Computed values

| Compound | Symmetry | System | Method | Result |
|---|---|---|---|---|
| Sc2CF2 | #166 | +0.75% biaxial strain in the (0001) plane | rVV10 | energy relative to the unstrained cell 1.344 meV/atom; mean in-plane stress, positive in tension 2.143 GPa |
| hexagonal Ga2S3 | #169 | +1% biaxial strain in the (0001) plane | MACE-MPA-0 (machine-learned potential) | energy relative to the unstrained cell 0.895 meV/atom; mean in-plane stress, positive in tension 0.600 GPa |
| Cu2GaBTe4 | #82 | +0.5% uniaxial strain along [100] | rev-vdW-DF2 | energy relative to the unstrained cell 0.057 meV/atom; uniaxial stress, positive in tension 0.248 GPa |
| Al3P2Sb | #156 | -2.4% uniaxial strain along [11-20], other dimensions held | r²SCAN | energy relative to the unstrained cell 6.102 meV/atom; uniaxial stress, positive in tension -3.558 GPa |
| LaIrH6 | #166 | +1.2% biaxial strain in the (11-20) plane | r2SCAN+D3(BJ) | energy relative to the unstrained cell 1.288 meV/atom; mean in-plane stress, positive in tension 1.847 GPa |
| RbKCaSnO4 | P2/m | +3% biaxial strain in the (001) plane, other dimensions held | PBEsol+D3 | energy relative to the unstrained cell 18.07 meV/atom; mean in-plane stress, positive in tension 6.053 GPa |
| rhombohedral Sb | - | +1% biaxial strain in the (11-20) plane | LDA | energy relative to the unstrained cell 1.496 meV/atom; mean in-plane stress, positive in tension 0.805 GPa |
| PtIn2 | #225 | -2.4% biaxial strain in the (111) plane | PET-OMAD-S (machine-learned potential) | energy relative to the unstrained cell 9.422 meV/atom; mean in-plane stress, positive in tension -2.836 GPa |
| Cu2AlBS4 | #82 | +0.8% biaxial strain in the (001) plane | r²SCAN | energy relative to the unstrained cell 0.836 meV/atom; mean in-plane stress, positive in tension 1.019 GPa |
| Rb2AuCuSe2 | C2/m | +2% uniaxial strain along [001], other dimensions held | r2SCAN+D3(BJ)-ATM+SOC | energy relative to the unstrained cell 1.958 meV/atom; uniaxial stress, positive in tension 0.903 GPa |
| Na2LaScSeS3 | #6 | +1% biaxial strain in the (010) plane | r²SCAN | energy relative to the unstrained cell 1.370 meV/atom; mean in-plane stress, positive in tension 0.912 GPa |
| 2H-WS2 | P63/mmc | +1.5% biaxial strain in the (0001) plane | LDA | energy relative to the unstrained cell 7.379 meV/atom; mean in-plane stress, positive in tension 4.487 GPa |
| Sr2SiF8 | #12 | +3% uniaxial strain along [001], other dimensions held | TM | energy relative to the unstrained cell 4.137 meV/atom; uniaxial stress, positive in tension 4.006 GPa |
| B3 MgSe | - | +1.2% biaxial strain in the (001) plane | WC | energy relative to the unstrained cell 1.029 meV/atom; mean in-plane stress, positive in tension 0.500 GPa |
| Y2H2SeS3 | #6 | +0.75% uniaxial strain along [010] | rVV10 | energy relative to the unstrained cell 0.275 meV/atom; uniaxial stress, positive in tension 0.526 GPa |
| GeSi3 | #122 | +3% uniaxial strain along [100] | LDA | energy relative to the unstrained cell 6.797 meV/atom; uniaxial stress, positive in tension 3.674 GPa |